{"formula": "Ruddlesden-Popper-type Ba₄Zr₃O₁₀", "case": "stress-free, space group Cmce, the ideal Ruddlesden-Popper cell's axes a ≤ b", "xc": "PBEsol", "remark": "the same calculation in r2SCAN+rVV10 missed its lab check; its symmetry isn't settled", "frequency of the a-polarised soft phonon [cm^-1]": 96, "soft-mode wavenumber along b [cm^-1]": 96, "soft phonon frequency for polarization along c [cm^-1]": 126, "a-axis soft-mode contribution normalized to the a-axis ionic dielectric constant": 0.37, "fraction of the b-axis ionic permittivity due to the soft mode": 0.37, "soft-mode fraction of the ionic dielectric constant along c": 0.46}
{"formula": "rutile-type TiO₂", "case": "fully strained epitaxial (101) film on MoO₂, P1 phase, ideal rutile axes", "xc": "PBEsol", "remark": "the same calculation in r2SCAN+rVV10 missed its lab check; r2SCAN+rVV10 missed a lab check of how strain shifts anatase's soft mode; undoped rutile TiO2 comes out much too soft", "frequency of the a-polarised soft phonon [cm^-1]": 110, "soft-mode wavenumber along b [cm^-1]": 99, "soft phonon frequency for polarization along c [cm^-1]": 110, "a-axis soft-mode contribution normalized to the a-axis ionic dielectric constant": 0.59, "fraction of the b-axis ionic permittivity due to the soft mode": 0.11, "soft-mode fraction of the ionic dielectric constant along c": 0.21}